First-principles data

amino-functionalized HfO₂(001) (monoclinic phase, μ-NH₂ coverage 3.8/nm², μ-OH coverage 3.8/nm²), reaction O-H* + MoO2Cl2 → O-MoO2Cl* + HCl at a full inhibitor layer of aniline (bound by aniline + NH2* → C6H6N* + NH3; 3.8 per nm²), 1.06 nm² cell, gas at 10 Pa
functional: transition-state theory on r2SCAN+rVV10
remark: not checked against measurements; from a constrained structure, not a true saddle; other bonds change too; the slab has a lower form; with estimated vibrations
log₁₀ of the net reaction rate per surface site (s⁻¹) at 250 °C, side reactions ignored: -11.6
log₁₀ of the net reaction rate per surface site (s⁻¹) at 400 °C, side reactions ignored: -9.2
log₁₀ of the net reaction rate per surface site (s⁻¹) at 550 °C, side reactions ignored: -7.6

bare Cu(111), reaction SiH2(NEt2)2 → C8H21N2Si* + H* (by C-H scission; SiH2(NEt2)2 = bis(diethylamino)silane) at a full inhibitor layer of butanethiol (bound by BuSH → C4H9S* + ½ H2; 6.1 per nm²), less one molecule per cell,, 1.48 nm² cell, gas at 10 Pa
functional: transition-state theory on optB88-vdW//r2SCAN+rVV10
remark: not checked against measurements; an unconfirmed saddle; assumes that the H is carried off; with estimated vibrations
log₁₀ of the net reaction rate per surface site (s⁻¹) at 150 °C, side reactions ignored: -20.7
log₁₀ of the net reaction rate per surface site (s⁻¹) at 250 °C, side reactions ignored: -17.2
log₁₀ of the net reaction rate per surface site (s⁻¹) at 350 °C, side reactions ignored: -14.9

clean W(110), reaction C11H19O2* + H2 → Hthd + H* at a full inhibitor layer of 2,2,6,6-tetramethyl-3,5-heptanedione (enol) (bound by Hthd → C11H19O2* + ½ H2; 1.3 per nm²), 1.48 nm² cell, gas at 10 Pa
functional: transition-state theory on optB88-vdW//r2SCAN+rVV10
remark: r2SCAN+rVV10 missed its lab check on layers' densities and losses
Arrhenius activation energy of the reaction from the adsorbed state at 250 °C: 0.69 eV
log10 of the surface reaction rate constant relative to the adsorbed state, k in s⁻¹, T = 250 °C: 3.1
lg(k_rev/s⁻¹), T = 250 °C: 10.4
Arrhenius activation energy for desorption of the gaseous product at 250 °C: 2.53 eV
log10 of the desorption rate constant of the gaseous product in s⁻¹ at 250 °C: -4.0
log10 of the reactive sticking probability at 250 °C: -23.3

a-SiO₂ (4.1 OH/nm²), reaction O-H* + HfCl4 → O-HfCl3* + HCl at a full inhibitor layer of phenylphosphonic acid (bound by PhPO3H2 + OH* → PC6H6O3* + H2O; 3.4 per nm²), less one molecule per cell,, 1.45 nm² cell
functional: rev-vdW-DF2//r2SCAN+rVV10
remark: not checked against measurements; one patch of a glass that a learned potential made; the slab has a lower form
transition-state energy referenced to the reactants at infinite separation: -0.01 eV
activation energy from the adsorbed state: 1.64 eV
shift of the transition-state energy by the inhibitor, inhibited less uninhibited surface, each at its best site: 0.45 eV
reaction energy from the separated reactants to the adsorbed products: -0.08 eV
reaction energy from the separated reactants to the separated products: -0.40 eV

bare Ru(10-10), bis(ethylcyclopentadienyl)ruthenium adsorbed, 0.92 nm² cell, gas at 10 Pa
functional: transition-state theory on rev-vdW-DF2//r2SCAN+rVV10
remark: this method missed its lab check on desorption; crowded by its periodic images; its electronic state is in doubt; r2SCAN+rVV10's magnetism here may be an artefact; the adsorbed molecule has a nearly broken bond
log₁₀ of the equilibrium fractional surface coverage of the undissociated molecule at 250 °C, reactions excluded: 0.0

amorphous MoO3 with 4.1 OH per nm² (a model of molybdenum's native oxide), reaction O-H* + HfCl4 → O-HfCl3* + HCl at a full inhibitor layer of pyridine (bound by pyridine → C5H4N* + H*; 2.0 per nm²), 1.46 nm² cell
functional: HSE06-D3(BJ)//r2SCAN+rVV10
remark: not checked against measurements; one patch of a glass that a learned potential made
reaction energy from the separated reactants to the separated products: -0.89 eV

TiN (100), bare, reaction W(CO)6 → W(CO)5* + CO* at a full inhibitor layer of aniline (bound by aniline → C6H6N* + ½ H2; 4.5 per nm²), 1.78 nm² cell
functional: r2SCAN+rVV10
remark: not checked against measurements; an unconfirmed saddle; its electronic state is in doubt
activation energy from the adsorbed state: 2.39 eV

non-crystalline Si₃N₄ with 4.3 surface NH₂ and 4.3 surface NH per square nanometer, reaction C9H22NO3Si* → C9H20O3Si + NH2* at a full inhibitor layer of (3-aminopropyl)triethoxysilane (bound by APTES → SiC9H22NO3* + H*; 1.7 per nm²), 1.16 nm² cell
functional: transition-state theory on HSE06-D3(BJ)//r2SCAN+rVV10
remark: r2SCAN+rVV10 missed its lab check on layers' densities and losses; its edge-sharing tetrahedra may be unusually reactive; one patch of a glass that a learned potential made; the slab has a lower form
Arrhenius activation energy in the forward direction at 250 °C: 2.80 eV
250 °C rate constant in the forward direction, as log10(k/s⁻¹): -14.5
lg(k_rev/s⁻¹), T = 250 °C: -10.5
Arrhenius activation energy for desorption of the gaseous product at 250 °C: 1.15 eV
log10 of the desorption rate constant of the gaseous product in s⁻¹ at 250 °C: 8.7